As dangling bond (backed by one Al, one Ga and one In) with added F near the interface of Al2O3 on As-terminated In0.5Ga0.5As(001), depth 1.1 Å in the In<sub>0.5</sub>Ga<sub>0.5</sub>As, upper As-terminated (001) face against Al<sub>2</sub>O<sub>3</sub>, interface 1 / r2SCAN (remark: one site in one model; one charge is only metastable; a lower structure may be missing; the passivant doesn't stay bonded at the defect; the defect moves or rebonds away from this site; the same calculation in HSE06 missed its lab check) / thermodynamic charge-state transition energy (0/-1) from the valence band top of In<sub>0.5</sub>Ga<sub>0.5</sub>As 0.51 eV / thermodynamic charge-state transition energy (-1/-2) from the valence band top of In<sub>0.5</sub>Ga<sub>0.5</sub>As 0.84 eV